Calculated properties

Within rev-vdW-DF2, an ordered monolayer of the phosphonic acid C18H39O3P (R-PO(OH)2 → RPO3H* + H*, R = octadecyl, H* on a surface anion) on clean (110) facet of RuO2 (molecular coverage 2.55 nm⁻², 1 per periodic cell) (remark: this kind of calculation missed its lab check; r2SCAN+rVV10's magnetism here may be an artefact; such changes were mostly too negative; without spin, though the layer may be magnetic) is found to have a change in work function on coating of -0.72 eV.
An ordered monolayer of the thiol C6H6S (R-SH → RS* + H*, R = phenyl, H* on a surface anion) on clean (10-10) facet of GaN (molecular coverage 4.06 nm⁻², 2 per periodic cell) was studied in r²SCAN+rVV10 on rev-vdW-DF2 geometries (remark: this kind of calculation missed its lab check; such changes were mostly too negative), where its change in work function on coating (the step in the vacuum level, with no band bending) equals -0.66 eV.
An ordered monolayer of the thiol C12H26S (R-SH → RS* + ½ H2, R = dodecyl) on clean (110) facet of RuAl (molecular coverage 3.99 nm⁻², 1 per periodic cell) was studied in BEEF-vdW on rev-vdW-DF2 geometries (remark: this kind of calculation missed its lab check; r2SCAN+rVV10's magnetism here may be an artefact; such changes were mostly too negative), where its change in work function on coating equals -1.12 eV.
An ordered monolayer of the phosphonic acid C4H11O3P (R-PO(OH)2 → RPO3H* + H*, R = butyl, H* on a surface anion) on adsorbate-free rutile-type TiO2(110) (molecular coverage 2.61 nm⁻², 1 per periodic cell) was studied in BEEF-vdW on rev-vdW-DF2 geometries (remark: this kind of calculation missed its lab check; sensitive to the slab's thickness; such changes were mostly too negative), where its change in work function on coating (the step in the vacuum level, with no band bending) equals -1.12 eV.